Computed values

formula & symmetry & method & remark & electronic density of states near the Fermi level (within about 0.4 eV) [states/eV per atom] \\
\hline
MgSi$_{2}$ & No. 166 & LAK & doubtful & 0.186 \\